First-principles data

cadmium/aluminum arsenide (110)
functional: r²SCAN with HSE06 band edges
remark: this method failed a lab check: a barrier's change between two contacts on one III–V crystal; this method failed a lab check: a barrier's change between two nitrides or other such compounds on Si or Ge
electron barrier: 1.15 eV
hole barrier: 0.84 eV

film of cubic vanadium nitride (100) on rhombohedral RbNdSe₂ (0001)
functional: r²SCAN+rVV10 with HSE06 band edges
remark: this method failed a lab check: a barrier's change between two metals on one substrate; 4f levels left out
electron barrier: 2.43 eV
hole barrier: 0.08 eV

Pt₃Pb/diamond (100)
functional: r²SCAN with HSE06 band edges
remark: this method failed its lab check
electron barrier: 4.32 eV
hole barrier: 0.97 eV

TaNi₃/boron phosphide (110)
functional: r²SCAN with HSE06 band edges
remark: this method failed its lab check
electron barrier: 1.36 eV
hole barrier: 0.58 eV